DFT results

Compound  Symmetry  Theory  Result
Hf4Cr2CN  No. 164  PET-OMat-S (machine-learned potential)  single-crystal elastic constant C44 59.75 GPa; ν_H 0.306; isotropic aggregate V_P 4.780 km s⁻¹; transverse elastic wave velocity in the polycrystal 2.529 km s⁻¹; Debye characteristic temperature from elastic data 336.5 K
YAg3Si2  P6/mmm  MACE-MPA-0 (machine-learned potential)  single-crystal elastic constant C44 33.40 GPa
Co4SiGe3  No. 146  GGA-PBEsol  single-crystal elastic constant C44 88.75 GPa; ν_H 0.291; isotropic aggregate V_P 6.123 km s⁻¹; transverse elastic wave velocity in the polycrystal 3.325 km s⁻¹; Debye characteristic temperature from elastic data 488.4 K
In4GaSb5  No. 160  PET-OMAD-S (machine-learned potential)  single-crystal elastic constant C44 18.17 GPa; ν_H 0.288; H_V (empirical estimate) 3.135 GPa; isotropic aggregate V_P 3.513 km s⁻¹; transverse elastic wave velocity in the polycrystal 1.916 km s⁻¹; Debye characteristic temperature from elastic data 197.5 K